formula & symmetry & case & method & N-induced change in net cell magnetic moment (one atom added) [Bohr magnetons] \\
\hline
orthorhombic Sr$_3$Al$_8$ & Immm & $\mathrm{N_{i}}$ defect & DFT (r2SCAN) & 0.00 \\
Hf2TiC3 & P-3m1 & interstitial N & DFT (r2SCAN) & 0.00 \\
dmitryivanovite (CaAl$_2$O$_4$) & - & $\mathrm{N_{i}}$ defect & DFT (r2SCAN) & 1 \\